DFT (PBEsol) run on zircon GdVO4, hafnium substituting for gadolinium (Hf(Gd)), 1 in 6 (remark: doubtful) finished: substitution energy E_sub = 1.55 eV
DFT (PBEsol) run on Pb4SnS5 (I4/m), (100) surface plane, 9.3 Å film (remark: doubtful: the cells may differ in a second way, such as a distortion that only some of them made, so their differences needn't come from the stated change) finished: ionization potential = 4.47 eV